LaRe2Si2 (space group I4/mmm); r²SCAN; shear modulus of elasticity: 43 GPa; modulus of elasticity: 117 GPa
TlAuSe (space group P6₃/mmc, No. 194); r2SCAN+rVV10; shear modulus of elasticity: 15 GPa; modulus of elasticity: 40.8 GPa